DFT results

With r²SCAN+rVV10, we obtain for one Ar atom in amorphous Ta$_3$N$_5$ network (at one cell's bottleneck, in a ring of 5 Ta and 5 N atoms, centred 1.78 Å from the nearest atom of the undisturbed glass, closest contact Ar to N 2.44 Å) (remark: not checked against measurements; a learned potential made the glass; bonds of the glass change; a lower path may be missing; counted from a lower form of the glass) a barrier to diffusion (highest point of the easiest path through the glass, relative to the lowest site) of 4.18 eV.